{"compound": "alpha-As₂Se₃", "system": "N at an interstitial site, with the pure elements as reservoirs", "method": "r²SCAN+rVV10 with HSE06 band edges", "remark": "a lower state may be missing; not checked against measurements", "formation energy ΔEf with the Fermi level at the center of the bandgap [eV]": 1.84, "q minimizing the formation energy E_f(q) at EF = Eg/2 above the VBM [e]": -1}
{"compound": "clean (0001) surface of ruthenium", "system": "reaction [C3H8N]* + Hf(NMe2)4 → NMe2* + [C3H8N]Hf(NMe2)3* (Hf(NMe2)4 = tetrakis(dimethylamido)hafnium) at a full inhibitor layer of trimethylamine (bound by NMe3 → C3H8N* + ½ H2; 3.2 per nm²), less one molecule per cell,, 1.57 nm² cell", "method": "r²SCAN+rVV10", "remark": "not checked against measurements", "reaction energy from the separated reactants to the adsorbed products [eV]": -0.39}
{"compound": "gas-phase dissociative electron attachment e⁻ + TiCpMe3 → TiMe3⁻ + Cp", "method": "PBE0-D3(BJ)//ωB97X-D3(BJ)", "remark": "not checked against measurements; a ground state's spin is unsure", "thermodynamic energy threshold E_thr at 0 K [eV]": 3.18}
{"compound": "gas-phase reaction HfH4 + NH3 → HfH3(NH2) + H2", "method": "PBE0-D3(BJ)", "remark": "not checked against measurements; the reactants first form a complex; the barrier from the reactants' complex may be much higher", "apparent enthalpy barrier of the single step at 298 K, relative to infinitely separated reactants [kJ mol⁻¹]": -33.4, "ΔS‡ (298 K, 1 bar), one step, relative to separated reactants [J/(mol K)]": -120}
{"compound": "adsorbed PF₂ on Ni–Si-terminated NiSi(010) (lattice constants ordered b < a < c)", "method": "rev-vdW-DF2", "q_ads (Bader) [e]": -0.47, "ΔWF on adsorption, 1.16 nm² per adsorbate [eV]": 0.20, "harmonic ν_max of the adsorbate [cm⁻¹]": 756}
{"compound": "gas-phase dissociative electron attachment e⁻ + AlMe(NMe2)2 → Al(NMe2)2 + CH3⁻", "method": "B2GP-PLYP-D3(BJ)//ωB97X-D3(BJ)", "remark": "not checked against measurements", "thermodynamic energy threshold E_thr at 0 K [eV]": 3.58}
{"compound": "single chlorine atom substituted into the molybdenum lattice 2.5 Å beneath the (111) face", "method": "rev-vdW-DF2", "Cl height above the topmost atoms of the clean surface [angstrom]": -2.44, "off-site displacement of Cl [angstrom]": 0.44, "r(Cl–nearest Mo) [angstrom]": 2.33, "Bader net atomic charge Q(Cl) [e]": -0.74, "maximum host-atom displacement Δr_max [angstrom]": 0.15}
{"compound": "wurtzite Al0.83Sc0.17N with Y on 4.17% of the cation sites", "system": "stress-free, one quasi-random Al38Sc8Y2N48 cell, single domain", "method": "DFT-PBEsol", "remark": "not checked against measurements", "stiffness coefficient C11 [GPa]": 311, "stiffness coefficient C12 [GPa]": 141, "stiffness coefficient C13 [GPa]": 124, "stiffness coefficient C33 [GPa]": 249, "stiffness coefficient C44 [GPa]": 94}
{"compound": "wurtzite-structure AlN containing 8.33 at.% lithium and 16.7 at.% titanium relative to total cations", "system": "stress-free, one quasi-random Al36Ti8Li4N48 cell", "method": "r²SCAN+rVV10", "unit-cell volume per cation site [Å^3]": 21.41, "c/a axial ratio": 1.571, "average internal structural parameter u": 0.3859}
{"compound": "diamond cubic Si", "space_group": "Fd-3m", "system": "interstitial Al, charge +2, spin 1/2, about Td symmetry, nucleus: Si with 4 Si at 2.35 to 2.36 Å, 8.18 Å from the atom with the most spin, mean of 12 alike", "method": "DD-PBE0 on HSE06 geometries", "remark": "the isotropic part lacks core polarization", "²⁹Si isotropic hf coupling (Axx + Ayy + Azz)/3 [MHz]": -2.50, "anisotropic part b of the silicon-29 hyperfine interaction (where A∥ = a + 2b) [MHz]": -0.15}
{"compound": "interstitial F in amorphous In-Ga-Zn oxide (In:Ga:Zn = 1:1:4)", "system": "charge -1, as a fluoride ion, with F bonded to Ga at 2.00 Å, Zn at 2.14 Å, Zn at 2.50 Å", "method": "DFT-r2SCAN", "remark": "a learned potential made the glass", "highest local vibrational mode frequency of the defect (harmonic, frozen host) [cm⁻¹]": 360, "net Bader charge of that fluorine atom [e]": -0.80}
{"compound": "the reaction NH3* + Cl* → NH2* + HCl* on Si-terminated tetragonal MoSi2(112)", "method": "harmonic transition-state theory on rev-vdW-DF2", "remark": "this method missed its lab check on barriers", "base-10 logarithm of the per-site reverse rate constant in s⁻¹ at 300 °C and unit coverages": 12.5}